With DFT-HSE06, we obtain for InPt2Cr (P4/mmm, no. 123) (under biaxial strain of +2.4% in the (001) plane, other dimensions fixed) (remark: doubtful: the run may have ended in a false, metastable or unconverged electronic or spin state) a magnetic moment per atom of 0.03 μ_B/atom.

Calculations on ZnMnF4 (P21212, no. 18) with r2SCANh yield a magnetic moment per atom of 0.83 μ_B/atom.